DFT results

formula	space group	case	method	remark	result	observed
Ba2Sc2O5(1 1 0) surface	Cmmm	-	r2SCAN	may be polar	γ_surf 1.95 J/m2	-
Zr2In2C(0001) surface	P-3m1	-	r2SCAN	-	γ_surf 0.76 J/m2	-
Co4B6O13	I-43m	-	r²SCAN+U	-	maximum local magnetic moment 2.52 μ_B; saturation magnetisation μ_0M_s 0.00 T; FM stabilisation energy against the most favourable competing order -13 meV per magnetic atom	-
HfRu3Be2Al6	P6/mmm	-	r2SCAN	-	total magnetic moment per atom 0.00 μB per atom	-
LuIn3O6	R3	-	the study of doping limits (r²SCAN, against HSE06's band edges)	-	n-type doping limit below the conduction band minimum -1.22 eV	-
SnF4	I4/mmm	-	r²SCAN+rVV10	-	position of the hole polaron level relative to the valence band edge 3.71 eV; STH binding energy 1.52 eV	-
Li2Be2O3	P43212	-	r2SCAN	-	average volume per atom 7.5 Å³/atom	-
ordered GaSe0.5S0.5	R3m	-	r2SCAN	-	average volume per atom 24.1 Å³/atom	-
CsPt10Sn2Te4	P4/mmm	-	a learned potential, on a structure that the potential relaxed and DFT didn't	-	volume after relaxation with a machine-learning interatomic potential instead of DFT 23.24 Å³/atom; formation energy from a machine-learning potential on its own relaxed structure without DFT relaxation -0.369 eV/atom; ΔE_MLIP vs. competing phases (MLIP-relaxed, not DFT-relaxed) 87 meV per atom	-
Li3AlGeO5	Pna21	-	r2SCAN	-	average volume per atom 10.3 Å³/atom	-
VFe3B4	P21/m	dilute Cu solute	r2SCAN	-	dissolution energy of copper 0.99 eV; ΔH_sol(Cu) at saturation 0.99 eV; misfit volume of Cu -1.1 Å³; heat of solution at saturation minus that from the element 0.00 eV	-
LiCoAl2	Fm-3m	-	r2SCAN	-	bulk modulus B0 113 GPa	-
Dy2NCl3	Pbcn	-	a fit to the RPA's screening (on r²SCAN's bands)	-	range-separation parameter 1.30 Å⁻¹	-
Rb2Nb40Sb11Se4I2	Imm2	-	r²SCAN+rVV10	-	formation energy -0.48 eV/atom	-
MoCrAl3Si	C2	-	r2SCAN	-	ρ 4.94 g/cm³; signed distance to the hull of all other phases (positive above) 115 meV per atom; cohesion energy 4.31 eV/atom; Fermi-level density of states 0.24 per eV per atom	-
ordered ZnI1.5Br0.5	Cmc21	Cr at the Zn position	the study of a defect (r²SCAN+rVV10, against HSE06's band edges)	-	defect formation energy at mid-gap under the most favorable growth conditions 1.25 eV	-
LaCoAl	C2/m	-	PBEsol	-	shear modulus μ 37 GPa; Young's modulus (Y) 96 GPa	-
In4Se3	P-3m1	-	r²SCAN+D4	-	ρ 5.28 g/cm³; signed distance to the hull of all other phases (positive above) 74 meV per atom; Fermi-level density of states 0.01 per eV per atom	-
Ba2NbAs3	Pnma	without spin polarization	r²SCAN+rVV10	-	average volume per atom 31.2 Å³/atom	-
LiNiVO4	Imma	-	r²SCAN+U	-	ρ 4.36 g/cm³; signed distance to the hull of all other phases (positive above) -8 meV per atom	LiNiVO4 (spinel, Fd-3m): density = 4.328 g/cm³ (X-ray density)
WSeS	P31c	-	optB86b-vdW	-	formation energy -0.70 eV/atom	-
OsRe2I9	P21/m	-	r²SCAN+rVV10	-	shear modulus μ 8 GPa; Young's modulus (Y) 21 GPa	-
Ba3PtSe	P3m1	-	r²SCAN+rVV10	-	shear modulus μ 8 GPa; Young's modulus (Y) 21 GPa	-
Hf4Ta4GeSi8As3SeS3	P4mm	-	a learned potential, on slabs that it relaxed and DFT didn't	-	⟨γ⟩_Wulff (MLIP-relaxed slabs, not DFT-relaxed) 1.03 J/m2; Wulff area fraction of the main facet family from slabs relaxed with a machine-learning potential but not with DFT 62 %; equilibrium crystal shape (ECS) flatness (slabs relaxed by ML potential, not DFT) 3.46; Wulff shape elongation (MLIP-relaxed slabs, no DFT relaxation) 1; Wulff shape sphericity (MLIP-relaxed slabs, no DFT relaxation) 0.72	-